According to r2SCAN+SOC, Au2Ag7Ga2 (C2/m, No. 12) (remark: doubtful: it includes the strain energy of another functional's geometry) has a formation energy of -0.02 eV/atom.
According to r2SCAN+SOC, Mg2Pd4Sn3 (C2/m, No. 12) (remark: doubtful: it includes the strain energy of another functional's geometry) has a formation energy of -0.59 eV/atom.
According to HSE06, Be3ZnTe2S2 (Cmm2, No. 35) has a formation energy of -0.70 eV/atom.
According to HSE06, Ba2RhNi2 (R-3m, No. 166) (remark: doubtful: it includes the strain energy of another functional's geometry) has a formation energy of -0.12 eV/atom.